At the r2SCAN+D3(BJ) level, a neutral Pb vacancy in La2PbI2 [R-3m] (35-atom cell) shows an average outward displacement of the defect's nearest neighbors of 0.005 Å and a greatest distance moved by any host atom of 0.059 Å. At the r2SCAN level, neutral antisite Ir on the Sc sublattice in Sc6IrO12 [R-3] (simulation box of 38 atoms) shows an average outward displacement of the defect's nearest neighbors of -0.111 Å and a greatest distance moved by any host atom of 0.239 Å. At the r2SCAN level, neutral antisite Y on the Bi sublattice in YAuBi2 [P4/mmm] (simulation box of 32 atoms) shows an average outward displacement of the defect's nearest neighbors of -0.026 Å and a greatest distance moved by any host atom of 0.403 Å. According to r2SCAN, a neutral Cd-on-Ag antisite in RbAg3CdC6N6 [P312] (34-atom cell) has an average outward displacement of the defect's nearest neighbors of -0.078 Å and a greatest distance moved by any host atom of 0.429 Å.